{"compound": "FE-phase HfO2 (Pca21) with [Y] = 12.5% of cation sites, compensating [V_O] = 3.12% of O sites and the dopants filling consecutive cation c-planes one by one", "system": "no external stress, supercell composition Hf28Y4O62", "method": "r2SCAN", "remark": "a more distorted form of the stress-free polar phase is lower", "mean strain-clamped static permittivity, electronic plus ionic": 21.9, "εa at fixed strain (static, long axis)": 19.2, "ε22(0), electronic plus ionic, at fixed strain": 22.7, "polar-axis (c) static dielectric constant, strain-clamped": 23.6}
{"compound": "polar Pca2₁ HfO2 containing Al on 12.5% of cation sites together with compensating O-site vacancies on 3.12% of O sites", "system": "(001) film, εxx = εyy = -2%, single SQS cell (Hf28Al4O62)", "method": "LDA", "remark": "not checked against measurements; a more distorted form of the stress-free polar phase is lower", "mean strain-clamped static permittivity, electronic plus ionic": 22.0, "out-of-plane static relative permittivity of the film, strain-clamped": 25.8, "tr(ε∞)/3": 4.96, "εa at fixed strain (static, long axis)": 18.0, "ε22(0), electronic plus ionic, at fixed strain": 22.3, "polar-axis (c) static dielectric constant, strain-clamped": 25.8}
{"compound": "(Al,Ga):ZrO2, tetragonal P42/nmc, 3.12% Al plus 3.12% Ga cation-site substitution with compensating vacancies on 1.56% of O sites", "system": "zero pressure, one Zr30AlGaO63 SQS", "method": "r2SCAN", "remark": "the same calculation in r2SCAN+rVV10 missed its lab check", "mean strain-clamped static permittivity, electronic plus ionic": 47.3, "minimum principal value of the static relative permittivity tensor at fixed strain": 19.0, "intermediate principal static dielectric constant at constant strain": 51.3, "highest principal component of the static clamped-strain permittivity": 71.7}
{"compound": "tetragonal (P42/nmc) HfO2 with Sc on 6.25% of the cation sites and compensating vacancies on 1.56% of the O sites", "system": "stress-free, one quasi-random Hf30Sc2O63 cell", "method": "HSE06", "remark": "the same calculation in r2SCAN+rVV10 missed its lab check; functionals disagree widely", "mean strain-clamped static permittivity, electronic plus ionic": 87.3, "minimum principal value of the static relative permittivity tensor at fixed strain": 18.5, "intermediate principal static dielectric constant at constant strain": 99.2, "highest principal component of the static clamped-strain permittivity": 144.2}
{"compound": "yttrium and gadolinium co-doped monoclinic Hf0.5Zr0.5O2 (P21/c) on 6.25% and 6.25% of cation sites respectively, with 3.12% of O sites vacant for charge compensation", "system": "zero pressure, one Hf14Zr14Y2Gd2O62 SQS", "method": "LDA", "mean strain-clamped static permittivity, electronic plus ionic": 18.1, "minimum principal value of the static relative permittivity tensor at fixed strain": 15.6, "intermediate principal static dielectric constant at constant strain": 18.6, "highest principal component of the static clamped-strain permittivity": 20.2}
{"compound": "tetragonal (P42/nmc) Hf0.5Zr0.5O2 with La on 12.5% of the cation sites and compensating vacancies on 3.12% of the O sites", "system": "clamped to the polar phase's (111) plane at -2% biaxial strain, in its own lowest orientation, one quasi-random Hf14Zr14La4O62 cell", "method": "r²SCAN+rVV10", "remark": "this method missed its lab check; the tetragonal cell is distorted, and is tetragonal only on average", "mean strain-clamped static permittivity, electronic plus ionic": 30.5, "clamped static out-of-plane κ for a fourfold axis about 55° to the film normal": 38.0, "minimum principal value of the static relative permittivity tensor at fixed strain": 24.1, "intermediate principal static dielectric constant at constant strain": 27.5, "highest principal component of the static clamped-strain permittivity": 39.9}
{"compound": "P21/c Hf0.5Zr0.5O2 with 12.5% of the cations replaced by Nd, charge-balanced by O vacancies at 3.12% site concentration", "system": "zero pressure, one Hf14Zr14Nd4O62 SQS", "method": "r²SCAN+rVV10", "mean strain-clamped static permittivity, electronic plus ionic": 18.9, "minimum principal value of the static relative permittivity tensor at fixed strain": 16.2, "intermediate principal static dielectric constant at constant strain": 19.6, "highest principal component of the static clamped-strain permittivity": 21.0}
{"compound": "HfO2 in the tetragonal P42/nmc phase with 6.25% lanthanum and 6.25% niobium substitution on the cation sublattice", "system": "zero pressure, one Hf28La2Nb2O64 SQS", "method": "r2SCAN", "remark": "the same calculation in r2SCAN+rVV10 missed its lab check; the tetragonal cell is distorted, and is tetragonal only on average", "mean strain-clamped static permittivity, electronic plus ionic": 42.4, "minimum principal value of the static relative permittivity tensor at fixed strain": 21.0, "intermediate principal static dielectric constant at constant strain": 45.4, "highest principal component of the static clamped-strain permittivity": 61.0}